Computed values

compound	space group	system	functional	remark	result
(112̄0) Sc₂N surface	P6₃mc	slab thickness = 8.0 Å	DFT-HSE06	-	calculated energy gap 0.00 eV
ZrPt₆Ag	P4/mmm	-	BEEF-vdW	-	K0 185 GPa
Pd₁₂AuIn₃	P4/mmm	-	BEEF-vdW	-	electronic DOS in a window of about ±0.4 eV centered on the Fermi energy 0.849 states/eV per atom
La₆Co₂Ni	P3̄1m	-	mBEEF	doubtful: it includes the strain energy of another functional's geometry	formation energy per atom -0.13 eV per atom
Ba₃LaS₄	P2/c	neutral Ba vacancy defect (site 3 of 3), 32-atom host supercell, chemical potentials taken from the elemental phases	PET-OMat-S (machine-learned potential)	-	formation enthalpy 2.16 eV
(010) TiCoAl₄ surface	Amm2	slab thickness = 9.8 Å	vdW-DF3-opt2	doubtful: it includes the strain energy of another functional's geometry	γ_surf 1.75 J m⁻²
Zn₃SSeTe	Pm	neutral S vacancy defect (site 2 of 2), 24-atom host supercell, chemical potentials taken from the elemental phases	DFT-HSE06	-	formation enthalpy 3.89 eV
Ni4ZnAl3	P4/mmm	Cd substituting for Al (site 1 of 2), 1 in 12	DFT-HSE06	-	electronic DOS in a window of about ±0.4 eV centered on the Fermi energy 0.341 states/eV per atom